Computed values

| Compound | Space group | Case | Method | Remark | Lowest optical-branch frequency at the BZ center (negative for an imaginary mode) [1/cm] |
|---|---|---|---|---|---|
| Mo3S8V | Imm2, no. 44 | - | GFN1-xTB (tight binding) | doubtful: it relaxed to a cell whose proportions differ from the given one's by over 8% | 16.17 |
| KPZn | P63/mmc, no. 194 | +1% (0001) biaxial strain | r2SCAN | - | 60.14 |
| Co5Ru3Si2Ge2 | Pmm2 | - | PET-OMat-S (machine-learned potential) | - | -119.5 |
| ordered Mg0.5Zn0.5O | P4/mmm, no. 123 | uniaxial [100] strain of +2% | rigid-ion Morse (force field) | - | 190.9 |